Calculated properties

Task: estimate the r2SCAN result for Si substituting for Al at the Σ3 (112)[1-10] symmetric tilt grain boundary in NiAl with the CsCl structure (Al-site substitution at the site of greatest compression, GB area per solute 0.80 nm²) (remark: not checked against measurements).
Answer: segregation energy relative to a substitutional site in bulk NiAl (negative = favorable segregation) -0.03 eV